{"compound": "N vacancy with 2 F atoms added near the interface between Si3N4 and the polar faces of Al0.25Ga0.75N", "system": "cation-polar (0001) Al0.25Ga0.75N/Si3N4 interface #1, site 1.4 Å into Al0.25Ga0.75N", "method": "DFT-r2SCAN", "remark": "one site in one model; a metastable level in HSE06; the same calculation in HSE06 missed its lab check", "defect transition level (0/-1) above EV of Al0.25Ga0.75N [eV]": 2.12}
{"compound": "H_i at the SiO2/Al0.25Ga0.75N interface for both polarities of Al0.25Ga0.75N", "system": "3.4 Å into the Al0.25Ga0.75N from interface 1, the metal face, (0001), of Al0.25Ga0.75N against SiO2, bonded to 1 N at charge +1, bonded to 2 Al + 1 Ga at charge -1", "method": "DFT-r2SCAN", "remark": "one site in one model; a metastable level in HSE06; the H stays a proton, with its electrons on the stack's own atoms; its depth differs with its charge; the same calculation in HSE06 missed its lab check", "defect transition level (+1/0) above EV of Al0.25Ga0.75N [eV]": 2.84, "defect transition level (0/-1) above EV of Al0.25Ga0.75N [eV]": 1.59}
{"compound": "near-interfacial nitrogen vacancy in the Al2O3/Al0.25Ga0.75N(0001) system", "system": "1.5 Å deep in Al0.25Ga0.75N, interface 1, Ga-face (0001) Al0.25Ga0.75N/Al2O3", "method": "TASK", "remark": "one site in one model; the defect moves or rebonds away from this site; a lower state of another sort isn't counted; the same calculation in HSE06 missed its lab check", "defect transition level (+3/+1) above EV of Al0.25Ga0.75N [eV]": 1.16}